First-principles data

| Formula | Case | Method | Result |
|---|---|---|---|
| third transition state for Si–N bond breaking in silicon nitride wet etching by aqueous HF (cluster model Si(NH₂)₂(OH)-NHSiH₃) | 1 further explicit water, etchant at 1 mol/L, associative path; at this point: Si-N breaks | B3LYP-D4/C-PCM | Si-N distance (bond to the leaving group) 2.628 Å; magnitude of the imaginary frequency 118 cm-1 |
| second intermediate in the aqueous cleavage of the Si-N bond of Si(NH2)F2-N(SiH3)2 (a cluster model of silicon nitride) by HF with HCl | 3 further explicit waters, etchant at 1 mol/L, its parts already together, associative path; at this point: adduct | B3LYP-D4/C-PCM | Si-N distance (bond to the leaving group) 1.786 Å; Si-O distance (new bond) 1.962 Å; angle between the new bond and the bond to the leaving group 177 degrees |
| second transition state in the aqueous cleavage of the Si-N bond of Si(NHSiH3)2(NH2)-NHSiH3 (a cluster model of silicon nitride) by two HF | 3 further explicit waters, etchant at 1 mol/L, its parts already together, associative path; at this point: 2 H transfers | B3LYP-D4/C-PCM | Si-N distance (bond to the leaving group) 1.799 Å; magnitude of the imaginary frequency 690 cm-1 |
| first reaction intermediate in the H₃O⁺-assisted hydrolytic scission of the Si–N linkage of SiF₃–NHSi(CH₃)₃ (modelling SiCN) in water | 3 further explicit waters, etchant at 1 mol/L, associative path; at this point: adduct | B3LYP-D4/C-PCM | Si-N distance (bond to the leaving group) 1.717 Å; Si-O distance (new bond) 1.972 Å; angle between the new bond and the bond to the leaving group 87 degrees |
| second transition structure for hydrolytic Si-N bond cleavage by aqueous H₃O⁺ in the SiF₃-N(SiH₃)₂ cluster model of silicon nitride | 1 further explicit water, etchant at 1 mol/L, associative path; at this point: H transfer | B3LYP-D4/C-PCM | Si-N distance (bond to the leaving group) 1.766 Å; magnitude of the imaginary frequency 792 cm-1 |
| the second transition state in the aqueous cleavage of the Si-N bond of Si(OSiH3)2(NH2)-NHSiH3 (a cluster model of silicon oxynitride) by HF with H3PO4 | 3 further explicit waters, etchant at 1 mol/L, its parts already together, associative path; at this point: 2 H transfers | B3LYP-D4/C-PCM | Si-N distance (bond to the leaving group) 1.793 Å; magnitude of the imaginary frequency 875 cm-1 |
| first transition state in the aqueous cleavage of the Si-N bond of Si(NH2)F2-NHSiH3 (a cluster model of silicon nitride) by HO2⁻ (keeping its O-O bond) | 3 further explicit waters, etchant at 1 mol/L, associative path; at this point: Si-O forms | B3LYP-D4/C-PCM | Si-N distance (bond to the leaving group) 1.701 Å; magnitude of the imaginary frequency 75 cm-1; Si-O distance (forming bond) 2.916 Å; angle between the forming bond and the bond to the leaving group 78 degrees |
| the first intermediate in the aqueous cleavage of the Si-N bond of Si(NHSiH3)F2-NHSiH3 (a cluster model of silicon nitride) by HF2⁻ with NH4⁺ | 3 further explicit waters, etchant at 1 mol/L, its parts already together, associative path; at this point: adduct | B3LYP-D4/C-PCM | Si-N distance (bond to the leaving group) 1.744 Å |
| the third intermediate in the aqueous cleavage of the Si-N bond of Si(NH2)3-NH2 (a cluster model of silicon nitride) by NH3 | 3 further explicit waters, etchant at 1 mol/L, associative path; at this point: adduct | B3LYP-D4/C-PCM | Si-N distance (bond to the leaving group) 2.169 Å |
| first TS of aqueous Si–N scission in the silicon nitride cluster model Si(NH₂)₂(OH)–N(SiH₃)₂ by HF with added HCl | 3 further explicit waters, etchant at 1 mol/L, its parts already together, associative path; at this point: Si-F forms and H transfer | B3LYP-D4/C-PCM | Si-N distance (bond to the leaving group) 1.715 Å; magnitude of the imaginary frequency 219 cm-1; Si-F distance (forming bond) 2.343 Å; angle between the forming bond and the bond to the leaving group 86 degrees |
| fourth intermediate in the aqueous cleavage of the Si-N bond of SiF3-NHSi(CH3)3 (a cluster model of SiCN) by water (helped by H3PO4) | 3 further explicit waters, etchant at 1 mol/L, associative path; at this point: adduct | B3LYP-D4/C-PCM | Si-N distance (bond to the leaving group) 1.831 Å; Si-O distance (new bond) 1.653 Å; angle between the new bond and the bond to the leaving group 119 degrees |
| fourth transition state in the aqueous cleavage of the Si-N bond of Si(NHSiH3)2(NH2)-NHSiH3 (a cluster model of silicon nitride) by F⁻ with NH4⁺ | 3 further explicit waters, etchant at 1 mol/L, its parts already together, associative path; at this point: Si-N breaks | B3LYP-D4/C-PCM | Si-N distance (bond to the leaving group) 2.578 Å; magnitude of the imaginary frequency 105 cm-1 |
| first transition state in the aqueous cleavage of the Si-N bond of Si(CH3)(NH2)2-NHSiH3 (a cluster model of SiCN) by HF with H3PO4 | 3 further explicit waters, etchant at 1 mol/L, its parts already together, associative path; at this point: Si-F forms | B3LYP-D4/C-PCM | Si-N distance (bond to the leaving group) 1.689 Å; magnitude of the imaginary frequency 98 cm-1; Si-F distance (forming bond) 2.390 Å; angle between the forming bond and the bond to the leaving group 77 degrees |
| third intermediate (INT3) in the aqueous H₃PO₄ cleavage of the Si-N bond of Si(NH₂)₂(OH)-NHSiH₃, a silicon nitride cluster model | 1 further explicit water, etchant at 1 mol/L, associative path; at this point: adduct | B3LYP-D4/C-PCM | Si-N distance (bond to the leaving group) 1.951 Å |
| seventh transition state in the aqueous cleavage of the Si-N bond of Si(NH2)2-NH in the ring Si(NH2)2NH(SiH2NH)3 (a cluster model of silicon nitride) by water (helped by H3PO4) | 3 further explicit waters, etchant at 1 mol/L, associative path; at this point: H transfer | B3LYP-D4/C-PCM | Si-N distance (bond to the leaving group) 1.959 Å; magnitude of the imaginary frequency 946 cm-1 |
| second transition structure in the reaction where the H₂F₃⁻ anion cleaves the Si–N bond of Si(NH₂)₂(OH)–NH₂ (a molecular model of silicon nitride) in water | 3 further explicit waters, etchant at 1 mol/L, associative path; at this point: Si-N breaks | B3LYP-D4/C-PCM | Si-N distance (bond to the leaving group) 2.914 Å; magnitude of the imaginary frequency 75 cm-1 |
| third intermediate in the aqueous cleavage of the Si-N bond of SiF3-N(SiH3)2 (a cluster model of silicon nitride) by water | 6 further explicit waters, in pure water, associative path; at this point: adduct | B3LYP-D4/C-PCM | Si-N distance (bond to the leaving group) 1.989 Å; Si-O distance (new bond) 1.633 Å; angle between the new bond and the bond to the leaving group 89 degrees |
| second TS of Si-N bond breaking in the Si₃N₄ model cluster Si(OH)₃-NHSi(OH)₃ by OH⁻ together with N(CH₃)₄⁺ in aqueous solution | 3 further explicit waters, etchant at 1 mol/L, its parts already together, associative path; at this point: H transfer | B3LYP-D4/C-PCM | Si-N distance (bond to the leaving group) 1.936 Å; magnitude of the imaginary frequency 1055 cm-1 |
| fifth intermediate in the aqueous cleavage of the Si-N bond of Si(NH2)2F-N(SiH3)2 (a cluster model of silicon nitride) by water (helped by NH3) | 3 further explicit waters, etchant at 1 mol/L, associative path; at this point: adduct | B3LYP-D4/C-PCM | Si-N distance (bond to the leaving group) 1.834 Å |
| second intermediate in the NH₃-assisted hydrolysis of the Si–N bond of SiH(OH)₂-NHSiH₃ (silicon nitride cluster model) in aqueous solution | 3 further explicit waters, etchant at 1 mol/L, associative path; at this point: adduct | B3LYP-D4/C-PCM | Si-N distance (bond to the leaving group) 2.165 Å |
| the second transition state in the aqueous cleavage of the Si-N bond of Si(OH)3-NHSiH3 (a cluster model of silicon nitride) by HF | 4 further explicit waters, etchant at 1 mol/L, associative path; at this point: Si-N breaks | B3LYP-D4/C-PCM | Si-N distance (bond to the leaving group) 2.694 Å; magnitude of the imaginary frequency 77 cm-1 |
| second intermediate of Si–N bond hydrolysis assisted by H₃PO₄ in Si(OH)₃–N(CH₃)SiH₃ (SiCN cluster model) in aqueous solution | 3 further explicit waters, etchant at 1 mol/L, associative path; at this point: adduct | B3LYP-D4/C-PCM | Si-N distance (bond to the leaving group) 2.009 Å |
| the intermediate in the aqueous cleavage of the Si-N bond of Si(OH)3-NHSiH3 (a cluster model of silicon nitride) by H3PO4 | no further explicit waters, etchant at 1 mol/L, associative path; at this point: adduct | B3LYP-D4/C-PCM | Si-N distance (bond to the leaving group) 1.981 Å |
| second transition structure for hydrolytic Si-N bond cleavage by aqueous H₃O⁺ in the Si(OH)₃-NHSiH₃ cluster model of silicon nitride | 1 further explicit water, etchant at 1 mol/L, associative path; at this point: Si-N breaks and H transfer | B3LYP-D4/C-PCM | Si-N distance (bond to the leaving group) 2.675 Å; magnitude of the imaginary frequency 192 cm-1 |
| the first intermediate in the aqueous cleavage of the Si-N bond of SiF3-NHSi(NH2)3 (a cluster model of silicon nitride) by HF with H3O⁺ | 3 further explicit waters, etchant at 1 mol/L, its parts already together, associative path; at this point: adduct | B3LYP-D4/C-PCM | Si-N distance (bond to the leaving group) 1.732 Å |
| third TS of HF₂⁻-induced Si–N bond scission in aqueous Si(OH)₃-NHSiH₃ (a molecular model of silicon nitride) | 2 further explicit waters, etchant at 1 mol/L, associative path; at this point: Si-N breaks | B3LYP-D4/C-PCM | Si-N distance (bond to the leaving group) 2.448 Å; magnitude of the imaginary frequency 112 cm-1 |
| second transition state in the aqueous cleavage of the Si-N bond of Si(SiH3)2(NH2)-NHSiH3 (a cluster model of silicon-rich nitride) by HF2⁻ | 3 further explicit waters, etchant at 1 mol/L, associative path; at this point: Si-F forms | B3LYP-D4/C-PCM | Si-N distance (bond to the leaving group) 1.817 Å; magnitude of the imaginary frequency 115 cm-1; Si-F distance (forming bond) 2.195 Å; angle between the forming bond and the bond to the leaving group 170 degrees |
| third transition state in the aqueous cleavage of the Si-N bond of Si(NHSiH3)2(NH2)-NHSiH3 (a cluster model of silicon nitride) by H3PO4 with H3O⁺ | 3 further explicit waters, etchant at 1 mol/L, its parts already together, associative path; at this point: Si-N breaks | B3LYP-D4/C-PCM | Si-N distance (bond to the leaving group) 2.597 Å; magnitude of the imaginary frequency 125 cm-1 |
| intermediate of the gas-phase protolysis SiH(N(CH3)2)3 + HI → SiHI(N(CH3)2)2 + HN(CH3)2 | singlet, whose only reacting bonds are the old Si-N and the new H-N | ωB97X-D3(BJ) | Si-N distance (bond that the reaction breaks) 1.85 Å; Si-N Mayer bond order (bond that the reaction breaks) 0.81; H-I distance (bond that the reaction breaks) 2.20 Å; H-I Mayer bond order (bond that the reaction breaks) 0.50; Si-I distance (bond that the reaction forms) 4.32 Å; Si-I Mayer bond order (bond that the reaction forms) 0.04 |